Calculated properties

Q: What does DFT (PBEsol) give for tetragonal Ni2PdPtCr2 in P4/mmm (remark: not the ground state; doubtful)?
A: The second-order elastic constant C33 is 332.7 GPa, the second-order elastic constant C44 is 145.4 GPa, the Poisson's ratio from the Hill-averaged bulk and shear moduli is 0.310, the aggregate compressional wave velocity VP is 5.832 km s⁻¹, the transverse acoustic velocity vT in polycrystalline form is 3.060 km s⁻¹ and the Debye temperature ΘD from the average sound velocity is 442.9 K.

Task: estimate the hybrid DFT (HSE06) result for beta-Cr2N in P-31m.
Answer: second-order elastic constant C33 435.8 GPa, second-order elastic constant C44 196.5 GPa, Poisson's ratio from the Hill-averaged bulk and shear moduli 0.297, aggregate compressional wave velocity VP 8.734 km s⁻¹, transverse acoustic velocity vT in polycrystalline form 4.696 km s⁻¹ and Debye temperature ΘD from the average sound velocity 744.3 K

Task: estimate the DFT (PBEsol) result for tetragonal Hf5Se4 in I4/m.
Answer: second-order elastic constant C33 171.0 GPa, second-order elastic constant C44 70.99 GPa, Poisson's ratio from the Hill-averaged bulk and shear moduli 0.270, aggregate compressional wave velocity VP 3.917 km s⁻¹, transverse acoustic velocity vT in polycrystalline form 2.198 km s⁻¹ and Debye temperature ΘD from the average sound velocity 265.9 K

Q: What does HISS give for tetragonal MnTl3Cl5 in I4/mcm?
A: The second-order elastic constant C33 is 26.78 GPa, the second-order elastic constant C44 is 10.26 GPa, the maximum site-projected spin moment is 4.512 Bohr magnetons, the Poisson's ratio from the Hill-averaged bulk and shear moduli is 0.298, the aggregate compressional wave velocity VP is 2.268 km s⁻¹ and the transverse acoustic velocity vT in polycrystalline form is 1.218 km s⁻¹.